DFT results

| compound | space group | method | orientation-averaged dn/dp [10⁻³ per GPa] | largest stress-optical coefficient [per TPa] | maximum acousto-optic figure of merit M2 for longitudinal waves [10⁻¹⁵ s³/kg] | largest Brillouin scattering figure of merit n⁷p²/ρv [10⁻⁹ m² s/kg] |
|---|---|---|---|---|---|---|
| CsTlSeS2 | Cc | r²SCAN+rVV10 | 88.27 | 100.75 | 470.8 | 3816.9 |